clean Mo(110), Mo atom (in ClMoO2; bonded to 2 O and Cl, and to 3 Mo of the surface) of reacted MoO2Cl2 (split into ClMo (on Mo), 2 × O (on Mo) and Cl (on Mo)), coverage 0.89 per nm² by RPBE ΔSCF on r²SCAN+rVV10 geometries (remark: its lab check passed, but had no case like this; other products may be lower; less sure for a transition metal in a compound) → core-level Mo 3d5/2 binding energy (from the Fermi level, calibrated to one measured line) 227.77 eV, core-level Mo 3d5/2 binding-energy shift (relative to the substrate's own line) -0.13 eV